PBEsol predicts that Al2 As4 B1 In1 (No. 160) has an elastic constant C44 of 33.52 GPa, a Poisson's ratio from the Hill-averaged bulk and shear moduli of 0.290, an empirical Vickers hardness estimate of 5.365 GPa, an aggregate compressional wave velocity V_P of 5.134 km s⁻¹, a shear sound speed (polycrystalline) of 2.790 km s⁻¹ and a Debye characteristic temperature from elastic data of 331.8 K. PBEsol gives BaSrSe2O6 (R-3) (+1.5% uniaxial strain along [1-100], other dimensions held) a calculated band gap E_g of 4.2 eV. TM gives CsLiCdTe2 (I-4m2) a volume per atom of 33 Å³/atom. PBEsol gives Sc2AlN3 (P-3m1) (+2.4% biaxial strain in the (0001) plane) (remark: doubtful: two programs disagree under PBEsol) a lattice thermal conductivity κ_⊥ (normal to c) at 300 K of 14.92 W/(m·K). r2SCAN gives Sc4BiSb3S4 (I4mm) a N(E) within ~0.4 eV of E_F of 0.418 states/eV per atom. PET-MAD-S 1.6 (machine-learned potential) gives CaPbSe2 (R-3m) (remark: without LO-TO splitting) a highest optical phonon frequency at Γ of 201 cm^-1. PBEsol predicts that Ga1 O4 V1 (No. 82) has a total (electronic + ionic) dielectric constant of 6. MACE-MPA-0 (machine-learned potential) predicts that La2AuO2 (I4/mmm) has a volume per atom of 21 Å³/atom.